Calculations on a (10-10) slab of NiAs-type CuSn (10.6 Å thick) with PBE+D3(BJ) yield a DOS within ~0.2 eV of E$_F$ of 0.459 states/eV per atom.
Calculations on a (010) slab of NiRuGe$_2$ (space group Pmn2$_1$) (5.7 Å thick) with PBE yield an average nearest-neighbor distance of 2.429 Å, a film thickness (nucleus to nucleus) of 4.791 Å and a minimum nearest-neighbour distance of 2.416 Å.
With r2SCAN, we obtain for a neutral Ge vacancy (next to 1 Ge and 3 Si) in Ge$_2$Si (space group Cm) (30-site supercell) a computed electronic gap between occupied and empty levels of 0.000 eV.
Calculations on Cu3Zn2Pd (space group P-3m1) with PBEsol yield a DOS within ~0.4 eV of E$_F$ of 0.314 states/eV per atom, a polycrystalline shear modulus in the Voigt-Reuss-Hill approximation of 32.79 GPa, a Hill-averaged Young's modulus of 91.70 GPa, a largest normal-mode wavenumber at the simulation cell's Brillouin-zone center of 238.7 1/cm, an orientationally averaged unscreened plasma frequency of 7.856 eV and an unscreened plasma energy in the basal plane of 8.313 eV.
Calculations on a neutral S-on-Ga antisite in a sheet of GaS (36-atom cell) with HSE06@PBE (remark: doubtful) yield an E$_{vac}$ − E$_{VBM}$ of 6.32 eV.
With MACE-MPA-0+D3(BJ) (machine-learned potential), we obtain for HfZr2TiO8 (space group I-4) (remark: doubtful: the cell is unstable against strain in DFT) an elastic stiffness constant C$_{11}$ of 393.2 GPa, an elastic stiffness constant C$_{12}$ of 161.8 GPa, an elastic stiffness constant C$_{13}$ of 94.23 GPa, an elastic stiffness constant C$_{33}$ of 299.9 GPa and an elastic stiffness constant C$_{44}$ of 2.76 GPa.
With PBE0@PBE, we obtain for a (010) slab of ordered ZnS$_{0.75}$Se$_{0.25}$ (space group Cm) (3.8 Å thick) a computed band gap E$_g$ of 4.91 eV.
With PBEsol, we obtain for a (11-20) slab of Ti$_2$ZrC (space group P6$_3$/mmc) (6.1 Å thick) an E$_{vac}$ − E$_F$ of 3.28 eV.
With r2SCAN+D3(BJ), we obtain for Sb2SeTe2 (space group R3m) a lattice parameter a of 4.197 Å, a unit-cell edge length c of 30.06 Å, a ρ$_{calc}$ of 6.275 g cm⁻³, an average nearest-neighbor distance of 2.949 Å and an avg. interlayer spacing of 10.02 Å.
With r2SCAN, we obtain for Zr substituting for Y in YSb (space group F-43m) (1 in 16) (remark: doubtful) a total spin magnetic moment of the cell of 0.496 μB and a maximum atom-resolved spin moment of 0.064 μB.
Calculations on a slab model of the (100) surface of nickel germanide (NiGe) (thickness ~8 Å, Si replacing the outermost Ge atoms) with PBE (remark: doubtful) yield a DOS within ~0.2 eV of E$_F$ of 0.583 states/eV per atom.
With PBE, we obtain for a (001) slab of NiRuSi$_2$ (space group P2$_1$) (13.7 Å thick) an E$_{vac}$ − E$_F$ of 4.50 eV.
With RPBE, we obtain for a Cl atom occupying a Br lattice site in ordered Cs$_{0.25}$K$_{0.75}$Br (space group Im-3m) (1 out of 16) (remark: doubtful: it includes the strain energy of another functional's geometry) an energy of substitution of -0.24 eV.
With r2SCAN, we obtain for a neutral Si vacancy (next to 4 Co and 6 Si) in PdCo3Si8 (space group Cmmm) (24-atom cell, from the pure elements) an E$_{form}$ of 2.62 eV.
Calculations on a neutral Te vacancy in a sheet of indium monotelluride (InTe) (36-site supercell) with PBE0@PBE yield a computed largest energy gap near the Fermi level of 1.771 eV and a computed electronic gap between occupied and empty levels of 1.771 eV.
Calculations on a neutral N vacancy (site 3 of 4) in Ti$_5$HfN$_6$ (space group P2/m) (24-site supercell) with r2SCAN yield an average outward breathing displacement of the defect's nearest neighbours of 0.056 Å and a maximum host-atom displacement Δr$_{max}$ of 0.086 Å.